| formula | space group | method | calculated energy band gap [eV] |
|---|---|---|---|
| Nb₄SnSe₈ | F4̄3m | HSE06 | 0.0 |
| Ti₂NbTaCo₄Si₄ | Pmm2 | LDA | 0.0 |